- In2Ga4PSb5 (space group P3m1, no. 156): PBEsol+D3(BJ) E_f -0.01 eV per atom
- Ca4Zn3Sn (space group R-3m, no. 166): r²SCAN+SOC (remark: doubtful: it includes the strain energy of another functional's geometry) E_f -0.37 eV per atom
- TaW3Mo2N6 (space group P3m1, no. 156): SevenNet-0 (machine-learned potential) E_f -0.29 eV per atom
- Rb6Te5Se (space group P31m, no. 157): r2SCAN meta-GGA E_f -1.04 eV per atom
- Zn4SiGeSe8 (space group I-4): PET-OMAD-S (machine-learned potential) E_f -0.41 eV per atom
- Ag3Au5Al6 (space group Amm2, no. 38): SevenNet-0 (machine-learned potential) E_f -0.27 eV per atom
- Hf2TaW3Sn2 (space group Cm): PET-OMat-S (machine-learned potential) E_f -0.03 eV per atom
- SnPbGe4Si10 (space group Amm2, no. 38): DFT (PBEsol) E_f 0.11 eV per atom
- Na2ZrSe3 (space group C2/m, no. 12): mBEEF (remark: doubtful: it includes the strain energy of another functional's geometry) E_f -1.45 eV per atom
- Cd4SnS4Se (space group R3m, no. 160): DFT (PBEsol) E_f -0.53 eV per atom
- NaNbO3 (space group R3c): r2SCAN meta-GGA E_f -2.74 eV per atom; vs measured: NaNbO3 (Pbcm): formation enthalpy -1315.9 kJ/mol (298 K)
- SrRuSi3 (space group I4mm, no. 107): HSE06 hybrid DFT (remark: doubtful: it includes the strain energy of another functional's geometry) E_f -0.46 eV per atom
- ZrTiV2N4 (space group R3m, no. 160): PET-MAD-S 1.6 (machine-learned potential) E_f -1.55 eV per atom
- magnesium metagermanate (MgGeO3) (space group P21/m, no. 11), 2D slab, 1 layer thick: PBEsol+D3(BJ) (remark: doubtful: it includes the strain energy of another functional's geometry) E_f -2.09 eV per atom
- In2BiSe4 (space group Imma, no. 74): r2SCAN meta-GGA E_f -0.51 eV per atom
- zinc diarsenide (ZnAs2) (space group P21/c, no. 14): DFT (PBEsol) E_f -0.10 eV per atom; vs measured: formation enthalpy -7.6 kcal/mol, or -0.11 eV/atom (298 K)
- Sr2Mg2Zn3CuSi4 (space group Cm, no. 8): DFT (PBEsol) E_f -0.29 eV per atom
- Zr3InC (space group Pm-3m): r2SCAN meta-GGA E_f -0.68 eV per atom
- GaB4As5 (space group Imm2, no. 44): r²SCAN-L (remark: doubtful: it includes the strain energy of another functional's geometry) E_f -0.04 eV per atom
- Y2NiSi2 (space group C2/m, no. 12): SevenNet-l3i5 (machine-learned potential) E_f -0.84 eV per atom
- Ag10AlCd (space group C2/m): WC (remark: doubtful: it includes the strain energy of another functional's geometry) E_f -0.06 eV per atom
- Ca3MgIn4 (space group P4/mmm, no. 123): DFT (PBEsol) E_f -0.42 eV per atom
- CaAsP2 (space group P-1, no. 2): DFT (PBEsol) E_f -0.64 eV per atom
- Sr3Al2Sn4 (space group C2/m, no. 12): DFT (PBEsol) E_f -0.51 eV per atom
- MnNiSn (space group F-43m, no. 216): DFT-LDA (remark: doubtful: it includes the strain energy of another functional's geometry) E_f 0.05 eV per atom
- Pd2Co3NiSn8 (space group P1, no. 1): HSE06 hybrid DFT E_f -0.13 eV per atom
- Sr2In3Bi2 (space group C2/m, no. 12): DFT (PBEsol) E_f -0.44 eV per atom
- Hf5S8Se2 (space group C2/m, no. 12), 2D slab, 1 layer thick: r²SCAN+D3(BJ) E_f -1.74 eV per atom
- ZrV5Ir2 (space group P-4m2, no. 115): AM05 (remark: doubtful: it includes the strain energy of another functional's geometry) E_f -0.39 eV per atom
- MgPtPdAl (space group F-43m, no. 216): MACE-MPA-0 (machine-learned potential) E_f -0.90 eV per atom
- Hf3ZrS8 (space group Cm, no. 8): rev-vdW-DF2 E_f -1.72 eV per atom
- NaLi2LaP2 (space group P-3m1): HSE06 hybrid DFT E_f -1.06 eV per atom